Compound	Space group	Case	Theory	Remark	Result
4H-SiC	P63mc	B on C's site next to P on Si's site, in its lowest form at each charge	HSE06	not checked against measurements	change in charged-state formation energy at EF = VBM, q = +1, hydrostatic ΔV/V = -1.5% 47 meV; change in charged-state formation energy at EF = VBM, q = +1, hydrostatic ΔV/V = +1.5% -48 meV; formation energy at -2% (001) biaxial strain relative to the unstrained crystal, charge state +1, Fermi level at the valence band maximum 91 meV; formation energy at +2% (001) biaxial strain relative to the unstrained crystal, charge state +1, Fermi level at the valence band maximum 47 meV; change in defect formation energy at -1% strain under uniaxial stress along [100] for charge state +1, most favorable orientation, Fermi level at the VBM 12 meV; change in defect formation energy at +1% strain under uniaxial stress along [100] for charge state +1, most favorable orientation, Fermi level at the VBM -17 meV
monoclinic HfO₂	-	defect pair of C substituting for O and a H interstitial defect (C_O–Hᵢ), ground-state configuration in each charge state	HSE06	not checked against measurements	change in charged-state formation energy at EF = VBM, q = +1, hydrostatic ΔV/V = -1.5% 43 meV; change in charged-state formation energy at EF = VBM, q = +1, hydrostatic ΔV/V = +1.5% -47 meV; formation energy at -2% (001) biaxial strain relative to the unstrained crystal, charge state +1, Fermi level at the valence band maximum 184 meV; formation energy at +2% (001) biaxial strain relative to the unstrained crystal, charge state +1, Fermi level at the valence band maximum -227 meV; ΔEf (q = +1, EF = E_VBM) at -1% strain under uniaxial stress along [100] 5 meV; ΔEf (q = +1, EF = E_VBM) at +1% strain under uniaxial stress along [100] -4 meV
Si	-	defect pair of a Li interstitial defect and an O interstitial defect (Liᵢ–Oᵢ), ground-state configuration in each charge state	HSE06	-	change in charged-state formation energy at EF = VBM, q = +1, hydrostatic ΔV/V = -1.5% 164 meV; change in charged-state formation energy at EF = VBM, q = +1, hydrostatic ΔV/V = +1.5% -158 meV; strain-induced change in formation energy of the defect in charge state +1 with the Fermi level at the valence band maximum, most favourable orientation, (001) biaxial strain of -2% 372 meV; strain-induced change in formation energy of the defect in charge state +1 with the Fermi level at the valence band maximum, most favourable orientation, (001) biaxial strain of +2% -96 meV; change in defect formation energy at -1% strain under uniaxial stress along [110] for charge state +1, most favorable orientation, Fermi level at the VBM 86 meV; change in defect formation energy at +1% strain under uniaxial stress along [110] for charge state +1, most favorable orientation, Fermi level at the VBM -73 meV
wurtzite AlN	P63mc	interstitial C, in its lowest form at each charge	HSE06	not checked against measurements	change in charged-state formation energy at EF = VBM, q = +1, hydrostatic ΔV/V = -1.5% 266 meV; change in charged-state formation energy at EF = VBM, q = +1, hydrostatic ΔV/V = +1.5% -259 meV; formation energy at -2% (001) biaxial strain relative to the unstrained crystal, charge state +1, Fermi level at the valence band maximum 288 meV; formation energy at +2% (001) biaxial strain relative to the unstrained crystal, charge state +1, Fermi level at the valence band maximum -354 meV; change in defect formation energy at -1% strain under uniaxial stress along [100] for charge state +1, most favorable orientation, Fermi level at the VBM 24 meV; change in defect formation energy at +1% strain under uniaxial stress along [100] for charge state +1, most favorable orientation, Fermi level at the VBM -75 meV